{"formula": "SnSSe", "case": "two-dimensional crystal, +2.4% uniaxial strain along a shortest lattice vector", "xc": "DFT (PBEsol)", "harmonic mean of the directional hole effective masses [m₀]": 0.345, "strain-induced change in total energy [meV/atom]": 4.258, "σ2D (uniaxial, tensile positive) [N/m]": 1.401}
{"formula": "MgHg3Zn2S6", "sg": "P3m1", "xc": "DFT (PBEsol)", "remark": "doubtful: the gap is so narrow that the bands may be inverted", "harmonic mean of the directional hole effective masses [m₀]": 0.156}
{"formula": "cubic perovskite TiBaO₃", "case": "-1.5% biaxial strain in the (001) plane", "xc": "DFT (PBE)", "remark": "doubtful", "harmonic mean of the directional hole effective masses [m₀]": 1.152}
{"formula": "Al₃Sc₄N₇", "sg": "R3̄m", "case": "-1% biaxial strain in the (0001) plane", "xc": "DFT (PBEsol)", "harmonic mean of the directional hole effective masses [m₀]": 0.439, "strain-induced change in total energy [meV/atom]": 3.648, "mean biaxial stress (tension positive) [GPa]": -5.736}